First-principles data

r²SCAN gives Co2 Mo3 Ru10 Ta1 (I4/mmm, No. 139) (P = 5 GPa) a density of states within about 0.4 eV of the Fermi level of 0.936 states/eV per atom.
optB88-vdW gives Pt3Al (Cmmm) a density of states within about 0.2 eV of the Fermi level of 0.494 states/eV per atom and a mean Fermi velocity of 4.577 10⁵ m/s.
PET-OMat-S (machine-learned potential) predicts that Pd1 S1 Sr1 (I41md, No. 109) (remark: without LO-TO splitting) has a highest zone-center phonon of 267 cm⁻¹.
r²SCAN predicts that BaCaZnP2 (Cmc21) has a volume of 24.9 Å³ per atom.
r²SCAN gives Au1 Co6 In4 Ni1 (P3m1, No. 156) a magnetic moment of 0.84 μB per atom.
GGA-PBEsol predicts that sigma-phase Ta2Al (-1.2% isotropic strain within the (001) plane) has a density of states within about 0.4 eV of the Fermi level of 0.615 states/eV per atom, an energy relative to the unstrained cell of 5.895 meV/atom and a mean in-plane stress, positive in tension of -4.785 GPa.
r²SCAN predicts that Na2 Se4 Sn1 Zn1 (I-42m, No. 121) (P = 1 GPa) has a volume of 23.5 Å³ per atom.
LDA (VWN) gives 1T-WS2 (P-3m1) a density of states within about 0.2 eV of the Fermi level of 0.398 states/eV per atom and a mean Fermi velocity of 4.302 10⁵ m/s.
MACE-MPA-0 (machine-learned potential) gives Au5 Hf1 Zn4 (P4/mmm, No. 123) (+1% isotropic strain within the (001) plane) a volume of 16.9 Å³ per atom.
GGA-PBEsol predicts that K2MgBr2Cl2 (I4/mmm) has a volume of 28.4 Å³ per atom.
r²SCAN gives C1 Ge1 La1 Mo2 Si1 (P4mm, No. 99) a bulk modulus of 168 GPa.
r²SCAN predicts that Mo1 N2 W1 (P-6m2, No. 187) has a bulk modulus of 376 GPa.